{"compound": "interstitial Zn near the amorphous-SiO2-on-amorphous-InGaZnO4 interface (model 2)", "system": "3.9 Å into the amorphous SiO2 from interface 2, bonded to 3 O at charge +2, unbonded at charge 0", "method": "r2SCAN meta-GGA", "remark": "one site in one model; one charge is only metastable; a lower electronic state wasn't relaxed; the same calculation in HSE06 missed its lab check", "transition level above valence band of amorphous InGaZnO4 (+1/0) [eV]": 2.49}
{"compound": "C substituting for O, with H added, near the a-Al2O3/a-InGaZnO4 interface", "system": "at a depth of 0.1 Å in amorphous InGaZnO4 from interface 2", "method": "HISS", "remark": "one site in one model; a metastable level in HSE06; the glass itself may hold the carrier; the passivant doesn't stay bonded at the defect; its depth differs with its charge; the same calculation in HSE06 missed its lab check", "transition level above valence band of amorphous InGaZnO4 (+1/0) [eV]": 3.51}